rev-vdW-DF2//r2SCAN+rVV10 run on non-crystalline Si3N4 with 4.3 surface NH2 and 4.3 surface NH per square nanometer, reaction N-H* + Hf(NEtMe)4 → N-Hf(NEtMe)3* + HNEtMe (Hf(NEtMe)4 = tetrakis(ethylmethylamido)hafnium) at a full inhibitor layer of butanal (bound by butanal → C4H8O*; 0.9 per nm²), supercell area of 1.16 nm² (remark: not checked against measurements; its edge-sharing tetrahedra may be unusually reactive; one patch of a glass that a learned potential made; the slab has a lower form) finished: ΔE‡ relative to the separated reactants = -0.48 eV, transition-state energy difference between the inhibited and uninhibited surfaces (inhibited − uninhibited, each at its best site) = 0.10 eV, reaction energy to the adsorbed products, relative to the separated reactants = -1.05 eV, reaction energy to the fully separated products, referenced to the separated reactants = -0.69 eV
DD-RSH-CAM run on t-HfO2, In_Hf center (remark: this charge state isn't settled) finished: nearest-neighbour In–O distance, charge state +1 = 2.09 Å, displacement of In from the lattice site in charge state +1 = 0.05 Å, nearest-neighbour In–O distance, charge state -1 = 2.10 Å, displacement of In from the lattice site in charge state -1 = 0.01 Å, nearest-neighbour In–O distance, charge state -3 = 2.49 Å, displacement of In from the lattice site in charge state -3 = 0.00 Å
HSEsol run on InGaZnO4 (P2/m), vacancy of In, with its cations ordered, in its lowest form at each charge (remark: not checked against measurements) finished: charge-state -2 relaxation volume, Fermi level pinned to the valence band edge = 1.5 Å3, relaxation volume ΔV_rel of the -2 charge state, Fermi energy at the conduction band edge = -5.8 Å3
ωB97M-V/SMD//B3LYP-D4 run on second intermediate in the aqueous cleavage of the Ga-O bond of Ga(OH)2(H2O)-OSn(OH)3 (a cluster model of an oxide of In, Ga, Zn or Sn, such as IGZO or ITO) by oxalic acid, 3 further explicit waters, etchant at 1 mol/L, a path on which the metal first binds the new group; at this point: with the bond whole and a new group other than water on the metal finished: Wiberg bond order (WBO) of the gallium–oxygen bond to the leaving group = 0.48, IAO net charge q(Ga) of the central atom = 1.33 e, IAO charge on the leaving O = -0.83 e
ωB97M-V//ωB97X-D3(BJ) run on gaseous TiHF2, name: difluorohydridotitanium finished: Ti(3d) character of the attached electron's orbital at the anion's equilibrium geometry = 93 %, excess-electron MO fraction outside the free atoms' occupied AO shells (optimized anion) = 5 %, r_rms of the extra electron's orbital in the relaxed anion = 1.1 Å
scalar-relativistic PBE0 run on isolated neutral Mn–Sb diatomic system, lowest-energy state found, zero impact parameter, as a function of c.m. collision energy (remark: not checked against measurements) finished: minimum interatomic separation R_min in a collision at 1 eV = 2.008 Å, minimum interatomic separation R_min in a collision at 3 eV = 1.879 Å, minimum interatomic separation R_min in a collision at 10 eV = 1.658 Å, minimum interatomic separation R_min in a collision at 30 eV = 1.404 Å, minimum interatomic separation R_min in a collision at 100 eV = 1.119 Å, minimum interatomic separation R_min in a collision at 300 eV = 0.858 Å
LDA on r2SCAN+rVV10 geometries run on a free-standing (111) film of 3 cation layers cut from polar orthorhombic (Pca21) ZrO2, polar axis c, in-plane lattice relaxed, with areas as cut, bare, faces named by its polarization as cut (remark: not checked against measurements; the film left that phase as it relaxed, and what it became depends on the search) finished: slab energy in excess of the bulk crystal divided by the total area of both surfaces = 1.083 J/m², E_rel (reference: bulk monoclinic P21/c) = 555.4 meV per cation, vacuum level (VL) offset of the +P face with respect to the −P face = 0.00 eV
DFT-r2SCAN run on molybdenum at the Σ7 (21-30)[0001] symmetric tilt grain boundary in hcp ruthenium, Ru substitutional site, 0.8 Å off the boundary plane, 1 solute/0.61 nm² (remark: this method missed its lab check) finished: solute segregation energy, referenced to a substitutional site in bulk Ru (negative values favour segregation) = -0.32 eV
DD-RSH-CAM run on cubic SrTiO3 (Pm-3m, cubic), Y_Ti center (remark: a lower state may be missing; a further charge may be stable; this method missed its lab check) finished: q_min (lowest stable charge state) = -1 e
rev-vdW-DF2 run on N(CH3)2* adlayer on C49-TiSi2(021) (Si termination, a < c < b), A = 1.36 nm² finished: Φ(θ = 5.2 nm⁻²) = 3.41 eV, mean Bader charge per adsorbate at 5.2 per nm² = -0.76 e, Φ(θ = 5.9 nm⁻²) = 3.19 eV, mean Bader charge per adsorbate at 5.9 per nm² = -0.77 e
ωB97M-V//ωB97X-D3(BJ) run on reaction NiCl2⁺(g) → NiCl(g) + Cl⁺(g) (remark: not checked against measurements; a ground state's spin is unsure; spin-contaminated; an electronic state is unsure) finished: ΔE of dissociation at 0 K = 5.34 eV
r2SCAN+rVV10//rev-vdW-DF2 run on transfer of NH2 from adsorbed Hf(NH2) to the Hf/N-terminated HfN(100) surface, leaving Hf* (remark: this method puts whole depositions too far uphill; the program warned about an electronic state) finished: ΔE_rxn (species adsorbed separately) = 0.98 eV
r2SCAN molecular dynamics run on rearranged form of amorphous SiO2 with OH, recoil ejection of O from the surface, 12.58 eV primary knock-on atom O, 1.59 Å deeper than the outermost atom, 2 O–Si bonds to the slab, directed along the normal toward vacuum, 1.45 nm² cell, 0 K, one simulation (remark: a learned potential made the glass) finished: peak restoring force on O = 7.50 eV/Å, upward displacement of the O atom at maximum force = 0.89 Å, trajectory angle to the surface normal upon detachment of the oxygen = 25 deg, in-plane E_k of the O recoil as it escapes the surface = 0.26 eV, lattice kinetic energy as the departing O atom clears the slab = 1.49 eV, max atomic displacement (slab atoms, at the time of O escape) = 1.79 Å
DFT-PBEsol run on polar orthorhombic (Pca21) HfO2 with Al on 6.25% of the cation sites and Nb on 6.25% of the cation sites, zero stress, single Hf28Al2Nb2O64 SQS, homogeneous polarization switching via Pbcm, O ions crossing the cation planes (remark: not checked against measurements) finished: ferroelectric switching barrier = 153.7 meV per formula unit, energy difference between the reversed and initial states at fixed dopant positions = 3.3 meV per formula unit, spontaneous polarization P_s (half the switched charge along c) = 73.5 μC cm⁻²
ωB97M-V/SMD//B3LYP-D4 run on the first transition state in the aqueous cleavage of the Si-O bond of Si(OSiH3)2(CH3)-OSiH3 (a cluster model of a low-k organosilicate) by HF, 3 further explicit waters, etchant at 1 mol/L, associative path; at this point: Si-F forms and 2 H transfers finished: Wiberg bond order (WBO) of the silicon–oxygen bond to the leaving group = 0.64, IAO net charge q(Si) of the central atom = 1.78 e, IAO charge on the leaving O = -0.99 e, Si-F Wiberg bond order (forming bond) = 0.36
r2SCAN-D4//ωB97X-D3(BJ) run on gas-phase dissociative ionization e⁻ + HfCl4(NMe3) → HfCl4⁺ + NMe3 + 2 e⁻ (remark: not checked against measurements) finished: E_th (thermochemical, 0 K) = 12.19 eV
PBE0-D3(BJ)/SMD//B3LYP-D4 run on aqueous cleavage of the Si-H bond of SiH(SiH3)2-H (a cluster model of silicon) by two HF, microsolvated by 3 additional H2O, c(preassociated etchant) = 1 mol/L, associative path (remark: this method missed its lab check) finished: ΔG(separated reactants → reactant complex) at 25 °C = 31.0 kJ/mol, Gibbs free energy of the first transition state (Si-F bond formation and 4 H transfers) relative to the separated reactants at 25 °C = 90.9 kJ/mol, Gibbs free energy of the intermediate (adduct) relative to the separated reactants at 25 °C = 90.7 kJ/mol, relative free energy of the product complex (PC) at 25 °C, with the sum of the isolated reactants set to zero = -9.1 kJ/mol
TASK run on Cu3Au-type HfRh3 (remark: not checked against measurements) finished: total Fermi surface area, summed over both spins = 42.2 Å⁻², ⟨v_F⟩ = 5.91 ×10⁵ m/s, g(E_F), electronic density of states per atom at the Fermi level = 0.794 states/(eV atom)
ωB97X-D3(BJ) run on gaseous GaMe3(CO)⁺, doublet, cation of: carbonyltrimethylgallium finished: center-to-ligand d_min(Ga–C) = 1.932 Å, largest Ga–C separation between centre and ligand = 2.427 Å, smallest ∠(C–Ga–C) = 92 deg, ∠(C–Ga–C)_max = 152 deg
rev-vdW-DF2//r2SCAN+rVV10 run on Mo(110) (clean surface), reaction MoCl5 → MoCl4* + Cl* at a full inhibitor layer of trimethoxy(phenyl)silane (bound by SiPh(OMe)3 → SiC9H13O3* + ½ H2; 1.3 per nm²), less one molecule per cell,, supercell area of 1.54 nm² (remark: not checked against measurements; other bonds change too) finished: reaction energy to the adsorbed products, relative to the separated reactants = -8.39 eV
transition-state theory on optB88-vdW//r2SCAN+rVV10 run on Cu(111) (clean surface), reaction RuO4 → RuO3* + O* at a full inhibitor layer of methanethiol (bound by MeSH → CH3S* + ½ H2; 6.1 per nm²), 1.48 nm² supercell, gas pressure 10 Pa (remark: not checked against measurements; with estimated vibrations) finished: log10 of the backward rate constant (s⁻¹) at 250 °C = 5.7, log10 of the fraction of impinging molecules that react at 250 °C = -3.4
ωB97M-V//ωB97X-D3(BJ) run on gaseous SiCl(OH)3, name: chlorotrihydroxysilane finished: Cl 3p component of the MO emptied upon vertical ionization = 67 %, O 2p component of the MO emptied upon vertical ionization = 32 %, rms radius of the orbital vacated by ionization without geometry relaxation = 1.8 Å
r2SCAN+rVV10 run on CO2 adsorbed on Si(110)-(1×1)-H with monolayer H termination of the top Si atoms, not dissociated, surface concentration 0.80E14 cm-2 finished: shortest non-bonded adsorbate C to surface Si distance = 3.64 Å, largest adsorption-induced change in C-O bond length = 0.001 Å
rev-vdW-DF2 run on MoSSe-on-WSe2 heterobilayer in AbA BaB registry (S-Mo-Se with S at the interface), stacking sequence read from the bottom up, capital letters denote anions, lattice-matched by strain (remark: not checked against measurements) finished: E_v vs. top-surface vacuum level = -4.689 eV, conduction band edge with respect to the vacuum level above the slab = -4.015 eV